Computed values

- Mg4CGe (P4/mmm): DFT-PBE (remark: doubtful: the cell is unstable against strain in DFT) elastic tensor component C$_{44}$ 5.15 GPa, Poisson's ratio (Voigt–Reuss–Hill average) 0.326
- Zr$_3$Cu$_4$Ga$_2$ (P-62m): SevenNet-0 (machine-learned potential) elastic tensor component C$_{44}$ 56.84 GPa, Poisson's ratio (Voigt–Reuss–Hill average) 0.377, speed of sound (longitudinal, polycrystalline) 4.813 km/s, S-wave velocity of the polycrystalline material 2.138 km/s, Debye temperature Θ$_D$ from the average sound velocity 283.9 K
- fcc ScH$_2$: DFT-PBEsol elastic tensor component C$_{44}$ 82.63 GPa, directionally averaged bare plasma frequency 4.790 eV, bulk resistivity × MFP, directional mean 12.39 10⁻¹⁶ Ω m², Poisson's ratio (Voigt–Reuss–Hill average) 0.224, speed of sound (longitudinal, polycrystalline) 8.147 km/s, S-wave velocity of the polycrystalline material 4.859 km/s
- Sr$_2$ZrPbO$_6$ (P4/mmm): MACE-MPA-0 (machine-learned potential) elastic tensor component C$_{44}$ 57.62 GPa, Poisson's ratio (Voigt–Reuss–Hill average) 0.275, speed of sound (longitudinal, polycrystalline) 6.006 km/s, S-wave velocity of the polycrystalline material 3.348 km/s, Debye temperature Θ$_D$ from the average sound velocity 447.6 K
- Na$_4$TaO$_4$ (I4/m): SevenNet-0 (machine-learned potential) elastic tensor component C$_{44}$ 22.14 GPa
- In$_2$AlAsSb$_2$ (I-4m2): PET-MAD-S 1.6 (machine-learned potential) elastic tensor component C$_{44}$ 31.56 GPa, Poisson's ratio (Voigt–Reuss–Hill average) 0.297, hardness (Vickers, empirical estimate) 3.456 GPa, speed of sound (longitudinal, polycrystalline) 3.925 km/s, S-wave velocity of the polycrystalline material 2.108 km/s, Debye temperature Θ$_D$ from the average sound velocity 223.3 K
- Al$_3$N$_2$P (P3m1): PET-OMat-S (machine-learned potential) elastic tensor component C$_{44}$ 77.56 GPa
- GaBNAs (R3m): PET-OMat-S (machine-learned potential) elastic tensor component C$_{44}$ 64.83 GPa